First-principles data

Calculations on CaLa₂RhO₆ [R3̄, rhombohedral] with DFT (r2SCAN) yield a magnetic moment of 0.10 μB per atom.

With DFT (r2SCAN), we obtain for NiCu₆(0 0 1) surface [C2/m, monoclinic] (film 22.5 angstroms in thickness) a vacuum work function of 4.52 eV.

Calculations on TaCuGe(0 0 1) surface [Pnma, orthorhombic] (film 3.7 angstroms in thickness) with HSE12s+SOC yield a calculated VBM–CBM gap of 0.00 eV.

Calculations on the (100) surface of Ni5In [Cmmm] (3.6 Å film) with DFT (LDA) (remark: doubtful: it includes the strain energy of another functional's geometry) yield a specific surface energy of 2.22 J/m2.

With HSE03, we obtain for FrK₂H₃(112̄0) surface [P3̄m1, trigonal] (film 8.3 angstroms in thickness) an E_vac − E_VBM of 3.71 eV.

With rVV10, we obtain for As replacing Se (As_Se) (site 1 of 4) in Sc₂GeSe₄ [R3m, rhombohedral] (1 in every 16 substituted) a N(E) within ~0.4 eV of EF of 0.265 states/eV per atom.

Calculations on ScAsO₄ (scandium arsenate) [Cmcm, orthorhombic] with DFT (PBEsol) yield a direction-averaged optical dielectric constant of 3.799 and a mean long-wavelength refractive index of 1.949.

With PET-MAD-S 1.6 (machine-learned potential), we obtain for AgAl2Cu2 [P4/m] a stiffness matrix element C44 of 86.05 GPa, a frequency of the highest optical mode at Γ in the computed cell of 317.8 cm^-1, a Hill-averaged Poisson ratio of 0.331, a polycrystalline longitudinal sound velocity of 4.911 km/s, a polycrystalline transverse sound velocity of 2.468 km/s and a Debye temperature derived from elastic moduli of 343.4 K.

Calculations on MoCr₄ [I4/m, tetragonal] with MACE-MPA-0 (machine-learned potential) yield a stiffness matrix element C44 of 85.99 GPa, a Hill-averaged Poisson ratio of 0.314, a polycrystalline longitudinal sound velocity of 7.025 km/s, a polycrystalline transverse sound velocity of 3.661 km/s and a Debye temperature derived from elastic moduli of 522.1 K.

Calculations on a neutral Al monovacancy (V_Al) (next to 4 P) in Ga₂Al₂P₃As [P3m1, trigonal] (pure-element reservoirs, 32-atom supercell) with DFT (PBEsol) yield a ΔEf of 4.63 eV.

Calculations on a (110)-oriented film of FePd₂Zn (thickness ~8 Å, Ag replacing the outermost Zn atoms) with DFT (PBEsol) (remark: doubtful) yield a spin polarization near EF of -45.29 %.

With DFT (r2SCAN), we obtain for As substituting for Ge (next to 4 Si) in GeSi3 [Pm] (1 in 8) a substitution energy E_sub of 0.38 eV.

With DFT (LDA), we obtain for the (1 0 0) surface plane of Ti₂C (dititanium carbide) [Pnma, orthorhombic] (film 14.9 angstroms in thickness) a vacuum work function of 2.70 eV.

Calculations on a neutral S vacancy (4-fold site) in MgMnBi2S4Cl2 [C2/m] (30-atom cell, from the pure elements) with DFT (r2SCAN) (remark: not the ground state) yield a ΔEf of 2.28 eV.

With DFT (r2SCAN), we obtain for AuAlS₂ [R3̄m, rhombohedral] a lattice parameter a of 3.541 Å and a cell length c of 21.43 Å.

Calculations on vanadium replacing Ru in Sr₂TiRuO₆ [Fm3̄m, cubic] (1 in every 4 substituted) with hybrid DFT (HSE06) yield a N(E) within ~0.4 eV of EF of 0.053 states/eV per atom, a spin polarization near EF of -91.71 %, a total spin magnetic moment of the cell of 5 μB and a maximum local spin moment of 1.108 μB.